First-principles data

Compound & Case & Functional & Remark & Net Rh growth per cycle (100 °C) [atoms/nm²] \\
\hline
thermal ALD of Rh on Rh(111) using Rh(Me-amd)(CO)₂ and H₂ & doses: 10 Pa for 2 s then 100 Pa for 10 s, with 5 s purges, Me-amd: N,N'-dimethylacetamidinate & a mean-field microkinetic model on RPBE//rev-vdW-DF2 (worse than guessing on published processes) & this model missed its lab check; the model has no sink for the precursor's carbon, so any that stays limits growth; unlimited, CVD-like growth from an endless supply of gas & 0.93 \\